Simulation summary

Crystal & Symmetry & Case & Method & Remark & Result \\
\hline
tetragonal Mn$_3$Nb$_2$Ti & P4/mmm, No. 123 & - & r²SCAN & - & density of states within about 0.2 eV of the Fermi energy 0.513 states/eV per atom; spin polarisation in the vicinity of the Fermi level -45.48 %; largest single-site spin moment (m$_{max}$) 0.419 μ_B \\
YPtPdIn & - & (110) film, about 12 Å thick, with Cd for the outermost In & PBEsol & - & density of states within about 0.2 eV of the Fermi energy 0.540 states/eV per atom \\
orthorhombic Ir$_5$WTi$_6$ & Cmmm, No. 65 & (010) facet, thickness t = 19.3 Å & PBEsol & - & density of states within about 0.2 eV of the Fermi energy 0.660 states/eV per atom \\
orthorhombic Al$_2$CoY & Cmcm, No. 63 & (001) facet, thickness t = 3.5 Å & r2SCAN+rVV10+SOC & doubtful & density of states within about 0.2 eV of the Fermi energy 0.916 states/eV per atom \\
Ni2AuSn4 & R-3m & - & HSE06 & - & density of states within about 0.2 eV of the Fermi energy 0.288 states/eV per atom \\
Ga$_2$PtCa & - & slab model of the (010) surface, thickness ≈ 10 Å, Sr substituted for the outermost Ca & r²SCAN & - & density of states within about 0.2 eV of the Fermi energy 0.426 states/eV per atom \\
Cu$_2$SrAs$_2$ & - & slab model of the (100) surface, thickness t ≈ 11 Å (ordered-cell indices), Pd substitution at the outermost Cu sites & TASK & - & density of states within about 0.2 eV of the Fermi energy 0.372 states/eV per atom \\
tetragonal BiSn$_4$Te$_5$ & I4/m, No. 87 & - & BEEF-vdW & - & density of states within about 0.2 eV of the Fermi energy 0.467 states/eV per atom \\